Q: What does r2SCAN+rVV10 give for CoNb2S6 in P-1?
A: The ΔHf is -0.92 eV per atom.

Task: estimate the r²SCAN result for Zr3Mn8Si in Cm.
Answer: Zr 4d PDOS at EF (states/eV/Zr atom) 0.54, Mn 3d PDOS at EF (states/eV/Mn atom) 0.44 and Si 3p PDOS at EF (states/eV/Si atom) 0.13

Task: estimate the r2SCAN+U shifted to the HSE06 gap result for Ca2VO3 in Immm.
Answer: direct absorption edge (α = 1 μm⁻¹) 4.07 eV, calculated energy difference ΔE (absorption onset minus band gap) 0.47 eV, direct absorption edge (α = 10 μm⁻¹) 4.23 eV, coefficient of direct absorption for 589 nm light 0.00 per μm and maximum theoretical PV efficiency for a 0.5-micrometer-thick absorber (direct absorption only) 0.0 %

Task: estimate the r²SCAN result for Mg5AuGa2 in Pbam.
Answer: atomic volume 19.3 Å^3/atom

Q: What does r²SCAN give for Ti3InN in Cmmm?
A: The occupation n_3d per Ti atom is 2.8, the Ti 3d-band center vs. EF (occupied states) is -1.94 eV, the occupation n_5s per In atom is 1.2, the In 5s-band center vs. EF (occupied states) is -6.28 eV, the occupation n_5p per In atom is 2.6 and the In 5p-band center vs. EF (occupied states) is -2.56 eV.

Task: estimate the r²SCAN result for PdPuO4 in P2_1/c.
Answer: electron effective mass along c 1.9 m₀, effective mass of electrons along the crystallographic b axis 2.8 m₀ and me* (⊥ bc) 42 m₀

Task: estimate the r²SCAN result for SrLaMgNbO6 in I-4.
Answer: electric field gradient Vzz at Sr -6.35 ×10²¹ V/m², ηQ(Sr) 0.00, magnitude of the Sr quadrupole coupling constant 46.8 MHz, max. NQR freq. (Sr) 7.80 MHz, electric field gradient Vzz at La -18.8 ×10²¹ V/m² and ηQ(La) 0.00

Q: What does r²SCAN give for La2MgAu4Ga3 in P-4m2?
A: The imaginary part of the interband dielectric function at 0.5 eV is 98, the imaginary part of the interband dielectric function at 0.75 eV is 41, the imaginary part of the interband dielectric function at 1 eV is 25, the imaginary part of the interband dielectric function at 1.25 eV is 22, the imaginary part of the interband dielectric function at 1.5 eV is 18 and the imaginary part of the interband dielectric function at 2 eV is 16.

Task: estimate the r²SCAN result for CsTaWO6 in Imma.
Answer: electric field gradient Vzz at Cs 0.32 ×10²¹ V/m², ηQ(Cs) 0.41, magnitude of the Cs quadrupole coupling constant 0.027 MHz, max. NQR freq. (Cs) 0.006 MHz, electric field gradient Vzz at Ta -15.2 ×10²¹ V/m² and ηQ(Ta) 0.51

Task: estimate the r2SCAN+rVV10 shifted to the HSE06 gap result for CsAuSeS2 in C2/c.
Answer: refractive index n for 589 nm light polarised at 6° to the c axis 2.40, b-axis refractive index at 589 nm 2.43 and 589 nm index of refraction with vibration direction approximately normal to (100) 2.78

Task: estimate the r2SCAN+rVV10 result for Y6PtBi2 in P-62m.
Answer: density of states at the Fermi energy including spin-orbit interaction 0.56 per eV per atom

Task: estimate the r2SCAN+rVV10 result for RbEuI3 in Cmcm.
Answer: unsigned on-site spin magnetic moment (Eu, w/ SOC) 6.91 Bohr magnetons and total ms (with SOC) 6.98 μB per formula unit